{"formula": "(100)-oriented monoclinic BaSbSeS2 surface", "sg": "P2_1/c", "xc": "r2SCAN+rVV10", "surface energy [J/m²]": 0.16}
{"formula": "(211)-oriented tetragonal GaTlK2O4 surface", "sg": "I-4", "xc": "DFT-r2SCAN", "surface energy [J/m²]": 0.87}
{"formula": "La2NiGa3", "sg": "P6/mmm", "case": "(0001) surface, no spin", "xc": "DFT-r2SCAN", "surface energy [J/m²]": 1.21}
{"formula": "Li2O", "sg": "P63/mmc", "case": "(11-22) surface", "xc": "DFT-r2SCAN", "remark": "perhaps lowered by a distortion", "surface energy [J/m²]": 0.19}
{"formula": "(010)-oriented monoclinic Be4SiN4 surface", "sg": "Cm", "xc": "DFT-r2SCAN", "surface energy [J/m²]": 2.16}
{"formula": "MgHf2O5", "sg": "Cmcm", "case": "(110) surface", "xc": "DFT-r2SCAN", "surface energy [J/m²]": 1.02}
{"formula": "K4TlAgS4", "sg": "I222", "case": "(101) surface", "xc": "DFT-r2SCAN", "remark": "may be polar", "surface energy [J/m²]": 0.35}
{"formula": "(11-23)-oriented rhombohedral Ga3Co7Cr4 surface", "sg": "R-3m", "xc": "DFT-r2SCAN", "surface energy [J/m²]": 2.45}
{"formula": "OsSe2", "sg": "Pa-3", "case": "(110) surface", "xc": "r2SCAN+rVV10", "surface energy [J/m²]": 1.79}
{"formula": "(010)-oriented orthorhombic ordered Rb0.25K0.5Li0.25Ge0.75Si0.25 surface", "sg": "Pnma", "xc": "DFT-r2SCAN", "surface energy [J/m²]": 0.34}
{"formula": "(01-12)-oriented rhombohedral Pd3CoS surface", "sg": "R-3c", "xc": "DFT-r2SCAN", "surface energy [J/m²]": 1.12}
{"formula": "(113)-oriented tetragonal PtPdNi4 surface", "sg": "P4/mmm", "xc": "DFT-r2SCAN", "surface energy [J/m²]": 1.74}
{"formula": "Cr3CoNiGeC", "sg": "F-43m", "case": "(100) surface", "xc": "DFT-r2SCAN", "surface energy [J/m²]": 2.45}
{"formula": "(001)-oriented monoclinic CoSi surface", "sg": "P2_1/c", "case": "spin polarisation off", "xc": "DFT-r2SCAN", "surface energy [J/m²]": 1.95}
{"formula": "(001)-oriented tetragonal Pd4Ni3Mg surface", "sg": "P4/mmm", "xc": "DFT-PBEsol", "surface energy [J/m²]": 1.71}
{"formula": "Pd2TiO6", "sg": "P2/m", "case": "(100) surface", "xc": "DFT-r2SCAN", "remark": "may be polar", "surface energy [J/m²]": 1.38}